DFT results

## CaHf2Ir3 in P4/mmm, (0 0 1) facet
RPBE results
adsorption energy of CO by RPBE: -1.042 eV